First-principles data

germanium oxide (GeO2) [I4_1/amd], (001) surface plane, 11.4 Å thick | PBE+D3(BJ) | work function Φ 6.6 eV; vs experimental value: GeO2 (rutile, P42/mnm): work function 5.5 eV
VMoGe4 [P21/m], (010) surface, 6.9 Å film | GGA-PBE | work function Φ 4.5 eV
InGaN2 [R-3m], (010) surface, 6.4 Å film | r2SCAN meta-GGA | work function Φ 4.8 eV
δ-Al3Ni2(0001) surface, 9.7 Å thick | GGA-PBEsol | work function Φ 4.1 eV